DFT results

We ran r²SCAN with semicore states on an In atom (bonded to 5 O at 2.06 to 2.17 Å) in a-In–Ga–Zn–O with cation ratio In:Ga:Zn = 3:1:1 (defect-free, melt-quenched sample 4) (remark: such values missed their lab check, which had only other elements; a learned potential made the glass) and found that its quadrupole coupling C_Q of ¹¹⁵In is 142 MHz. We ran DFT-r2SCAN on an In atom (bonded to 4 O; to 5 O without the defect; 2.65 Å from the defect) at an O vacancy holding one H (charge +1; as H on metal; the missing O was bonded to 2 In, 1 Ga and 1 Zn; nearest metals Zn at 2.1 Å, Ga at 2.2 Å, In at 2.6 Å, In at 2.7 Å and Ga at 3.3 Å) in low-density a-InGaZnO4 (ρ = 4.75 g/cm³) (remark: such values missed their lab check, which had only other elements; a learned potential made the glass) and found that its quadrupole coupling C_Q of ¹¹⁵In is 404 MHz and its field-gradient asymmetry η is 0.53. We ran r²SCAN with semicore states on an In atom (bonded to 6 O at 2.06 to 2.34 Å) in amorphous ternary oxide containing indium and gallium in a mole ratio of 3 to 1 (defect-free, melt-quenched sample 4) (remark: such values missed their lab check, which had only other elements; a learned potential made the glass) and found that its quadrupole coupling C_Q of ¹¹⁵In is -153 MHz. We ran DFT-r2SCAN on an In atom (bonded to 5 O at 2.04 to 2.27 Å) in amorphous In-Ga-Zn oxide (In:Ga:Zn = 2:1:1) (defect-free, quenched sample 6) (remark: such values missed their lab check, which had only other elements; a learned potential made the glass) and found that its quadrupole coupling C_Q of ¹¹⁵In is 198 MHz and its field-gradient asymmetry η is 0.11.